aminated m-HfO₂(001) with 3.8 bridging NH₂/nm² and 3.8 bridging OH/nm², surface Hf atom (bonded to 5 O and N, and to S of the adsorbate; 1.3 Å below the adsorbate-free surface's top heavy atom) beside intact adsorbed H2S, adsorbed at an areal density of 0.95/nm² | HSE06 ΔSCF on r2SCAN+rVV10 geometries (remark: its lab check passed, but had no case like this; the surface is metastable, as it has a lower form; less sure for a transition metal in a compound) | Hf 4f7/2 chemical shift referenced to the substrate's own Hf 4f7/2 line: -0.19 eV